HfCl4 adsorbed on a full inhibitor layer of butanal (bound by butanal → C4H7O* + ½ H2; 5.9 per nm²) on Mo (110), bare (simulation cell cross-section 1.54 nm²) was studied in transition-state theory on rev-vdW-DF2//r2SCAN+rVV10 (remark: not checked against measurements; with estimated vibrations), where its log10(k_des/s⁻¹) for molecular desorption at 150 °C equals 12.8.
Within r2SCAN with semicore states, an In atom (bonded to 6 O at 2.10 to 2.40 Å) in amorphous In-Ga-Zn oxide (In:Ga:Zn = 1:3:2) (defect-free, quenched sample 3) (remark: such values missed their lab check, which had only other elements; a learned potential made the glass) is found to have a C_Q (e²qQ/h) of ¹¹⁵In of -186 MHz.
An O atom (bonded to 3 Ga; 3.75 Å from the defect) at interstitial H (charge +1; as a hydroxyl; nearest metals Ga at 2.3 Å, Ga at 2.4 Å, Zn at 2.4 Å, Ga at 2.7 Å and Ga at 2.8 Å) in a-GaZnO (Ga:Zn = 5:1) was studied in HSE06 on r2SCAN geometries (remark: such values missed their lab check; a learned potential made the glass), where its nuclear quadrupole coupling constant C_Q of ¹⁷O equals 5.89 MHz.
Within B3LYP-D4/C-PCM, the fourth transition state in the aqueous cleavage of the Ga-O bond of Ga(OH)2(H2O)-OSi(OH)3 (a cluster model of a silicate of Ga) by HF2⁻ (3 further explicit waters, etchant at 1 mol/L, a path on which the metal first binds the new group; at this point: Ga-O breaks) is found to have a Ga–O(leaving group) distance of 3.122 Å and a magnitude of the imaginary wavenumber of 37 1/cm.
Within PBEsol on r2SCAN+rVV10 geometries, the anatase polymorph of TiO₂ with 1 O-site vacancy and substitution of 2 Ti by Nd per 12 formula units (most favorable arrangement found, P1 symmetry, no external stress, a ≤ b in the ideal anatase frame) (remark: not checked against measurements; the anatase cell is partly reconstructed) is found to have an a-axis Born effective charge averaged over the O atoms of -2.70 e, an average Born dynamical charge of O along b of -2.79 e and a mean oxygen Born dynamical charge along c of -2.54 e.
The reaction GeH2(g) → GeH2* (addition to dangling bonds; the Ge atom bridges the two sites) at neighbouring atoms of two dimers in one row (bare Ge and bare Ge) on clean Ge(001)-(2×1) (periodic surface cell, 2.56 nm²) was studied in r2SCAN+rVV10, where its ZPE correction to the reaction energy, separated reactants → product equals 0.13 eV.
Within harmonic transition-state theory on rev-vdW-DF2, the reaction SiCl3CH3* → SiCl2CH3* + Cl* on Si-terminated IrSi(011) (axes b < a < c) (remark: this method missed its lab check on barriers; further bonds break past the saddle) is found to have a log₁₀ of the forward rate constant k_f (s⁻¹) at 200 °C of 3.8, a log₁₀ of the forward rate constant k_f (s⁻¹) at 300 °C of 5.2, a log₁₀ of the forward rate constant k_f (s⁻¹) at 400 °C of 6.2, a 300 °C reverse rate constant per site at unit coverages, log10(k/s⁻¹) of -8.1 and a log10 of the reactive sticking coefficient at 300 °C of -7.0.
Within r2SCAN, interstitial Ru (Ruᵢ) diffusion in sinoite (N₂OSi₂) (path: the lowest for long-range travel along one line, charge +1) (remark: a rival form or path lies close; not checked against measurements) is found to have a ΔV_m (> 0 if the migration barrier rises under compression) of 6.4 Å^3.
Within rev-vdW-DF2, the reaction Al(C2H5)2(acac)* → Al(C2H5)2* + acac* on Al-terminated θ-CuAl2(001) (acac: acetylacetonate) (remark: this method puts whole depositions too far uphill; the surface itself rearranges) is found to have a ΔE_rxn (species adsorbed separately) of 0.49 eV.
Within LDA on r2SCAN+rVV10 geometries, a substrate-free ZrO₂ film 2 cation layers thick, cut parallel to the (101) plane of the tetragonal P42/nmc crystal (indices for (a, b, c) = (3.6, 3.6, 5.2) Å, 4 H₂O(ads) per 45 Å² on each side) (remark: the same calculation in r2SCAN+rVV10 missed its lab check) is found to have a surface energy (mean of both faces, relative to the crystal and free H2O at 0 K) of -0.67 J/m^2 and a ΔE_ads per H₂O vs. the bare slab (exothermic if negative) of -1.440 eV.
Within r2SCAN+rVV10//rev-vdW-DF2, hydrogen abstraction from HCOOH* by hfac* yielding HCOO* and Hhfac* on the (111) face of iridium (Hhfac: hexafluoroacetylacetone (enol), hfac: hexafluoroacetylacetonate) (remark: not checked against measurements) is found to have a ΔE_rxn (species adsorbed separately) of -0.75 eV.
The etch step (*O)3Si(OH) + SF4(g) → (*O)3SiF + SF3(OH)(g) (SF4 replacing OH) on α-cristobalite SiO₂(101) with 4.9 single Si-OH groups per nm² (1.63 nm^2 surface supercell) was studied in transition-state theory on RPBE//r2SCAN+rVV10 (remark: r2SCAN+rVV10 missed its lab check on barriers), where its base-10 logarithm of the forward rate per unoccupied site in s⁻¹, from the gas at 1 Torr, 25 °C equals -18.7, its base-10 logarithm of the forward rate per unoccupied site in s⁻¹, from the gas at 1 Torr, 250 °C equals -10.6 and its base-10 logarithm of the forward rate per unoccupied site in s⁻¹, from the gas at 1 Torr, 600 °C equals -6.1.